First-principles data

Calculations on a sheet of MoSe2 (two layers, turned 180°, Se over Se) with PBEsol yield a theoretical Eg of 1.4 eV. With PBEsol, we obtain for tetragonal BST 50/50 (space group P4/mmm, No. 123) (m/n superlattice, m = 1, n = 1) a theoretical Eg of 1.8 eV. When Ba0.5Sr0.5TiO3 (alloy, Pm-3m) is measured, the optical gap is 3.96 eV (film). Calculations on a 2D sheet of antimony tritelluride (2L, θ = 180°, Te atop Te) with HSE06 yield a theoretical Eg of 0.9 eV. With GW (G0W0 from PBE), we obtain for galena (lead sulphide) (space group Fm-3m, No. 225) a theoretical Eg of 0.8 eV. Experiment gives it a band gap of 0.4 eV (298 K). Calculations on a 2D sheet of tungsten(IV) telluride (parallel-stacked bilayer with Te in the hollow position) with r2SCAN yield a theoretical Eg of 1.1 eV. With PBE, we obtain for cubic BaTiO3 (space group Pm-3m) a theoretical Eg of 1.8 eV. As measured, it has a band gap of 3.41 eV (thermal gap from high-temperature equilibrium conductivity (above 600 C), conductivity minimum vs PO2). With HSEsol, we obtain for a sheet of WS2 (two layers, parallel, S over W) a theoretical Eg of 1.9 eV. Calculations on monoclinic Nb2TiCN2 (space group Pm, No. 6) with AM05 yield a theoretical Eg of 0.0 eV. With B3LYP+D3(BJ)-ATM, we obtain for trigonal gadolinium scandium oxide (space group P-3m1, No. 164) (m/n superlattice, m = 2, n = 2) (remark: doubtful: the k-points may have missed a band edge, or a crossing of bands) a theoretical Eg of 5.5 eV. With HSE06, we obtain for a sheet of Sb2Se2Te (two layers, turned 180°, Se over Te) a theoretical Eg of 0.5 eV. Calculations on tetragonal Zn4SSeTe2 (space group P4mm, No. 99) with r2SCAN+D4 yield a theoretical Eg of 0.0 eV. Calculations on monoclinic AlInPBr (space group Pm, No. 6) (m/n superlattice, m = 4, n = 4) with PBEsol yield a theoretical Eg of 0.9 eV. With PBEsol, we obtain for Ti6BSi2 (space group P-62m) a theoretical Eg of 0.0 eV. Calculations on trigonal MoWSe3Te (space group P3m1, No. 156) (m/n superlattice, m = 1, n = 1) with GW (G0W0 from PBE) (remark: doubtful) yield a theoretical Eg of 0.9 eV. Calculations on a 2D sheet of tin(IV) oxide (2L, θ = 0°, O aligned over a deeper O atom) with PBE+D3(BJ) yield a theoretical Eg of 2.3 eV. Calculations on a sheet of TlGaSeTe (two layers, turned 180°, Te over a hollow) with r2SCAN+D3(BJ) yield a theoretical Eg of 0.0 eV. With GW (G0W0 from PBE), we obtain for ferroelectric LiTaO3 (space group R3c) a theoretical Eg of 5.4 eV. In the lab, it shows a band gap of 4.7 eV. With rev-vdW-DF2, we obtain for trigonal WMoSeSTe2 (space group P3m1, No. 156) (m/n superlattice, m = 1, n = 1) a theoretical Eg of 0.5 eV. With PBE, we obtain for a 2D sheet of platinum(IV) selenide a theoretical Eg of 1.4 eV. With HSE06, we obtain for a 2D sheet of indium(II) selenide (bilayer, one layer rotated by 180°, Se at the hollow site) a theoretical Eg of 1.7 eV. Calculations on trigonal ZrTiSe4 (space group P-3m1, No. 164) (m/n superlattice, m = 1, n = 1) with r2SCAN+rVV10 yield a theoretical Eg of 0.0 eV. With HSE06, we obtain for tetragonal SiGe (space group I-4m2, No. 119) (m/n superlattice, m = 3, n = 3) a theoretical Eg of 1.1 eV. Measurements on Si0.5Ge0.5 (alloy, amorphous) find an optical gap of 1.43 eV (film, hydrogenated a-Si,Ge:H, about 50 at.% Ge, magnetron sputtered, Tauc plot). Calculations on HfZr2MoC2N2 (space group Pm) (2 + 2 superlattice) with LDA yield a theoretical Eg of 0.0 eV. Calculations on monoclinic TiNiCo2Si2 (space group P21/c, No. 14) (m/n superlattice, m = 2, n = 2) with WC yield a theoretical Eg of 0.0 eV. Calculations on tetragonal TiVCo4Sn2 (space group P4/nmm, No. 129) (m/n superlattice, m = 2, n = 2) with PBEsol yield a theoretical Eg of 0.0 eV. Calculations on monoclinic lanthanum orthotantalate (space group C2/c, No. 15) with HSE06@PBE yield a theoretical Eg of 5.9 eV. Calculations on a sheet of Ti2Te2P (two layers, turned 180°, Te over P) with rev-vdW-DF2 yield a theoretical Eg of 0.0 eV. With PBEsol, we obtain for rhombohedral LiBiTiSnO6 (space group R3, No. 146) (m/n superlattice, m = 2, n = 2) a theoretical Eg of 2.2 eV. With PBE+D3(BJ), we obtain for a 2D sheet of stannic sulfide (2L, θ = 0°, S aligned over a deeper S atom) a theoretical Eg of 1.5 eV. With HSE06@PBE, we obtain for BaSrHfZrO6 (space group F-43m) (1 + 1 superlattice) a theoretical Eg of 5.3 eV. With HSE06@PBE, we obtain for rhombohedral InAlO3 (space group R3c, No. 161) a theoretical Eg of 3.8 eV. Calculations on a 2D sheet of HfSSe (2L, θ = 180°, S atop S) with PBE+D3(BJ) yield a theoretical Eg of 0.6 eV.